Ga2Al2N3As [Cm] by PBE => lattice constant a 12.50 Å, lattice constant b 3.380 Å, lattice constant c 5.893 Å, density 4.663 g/cm³, mean distance to the nearest neighbour 2.013 Å, β of the conventional cell 117.4 °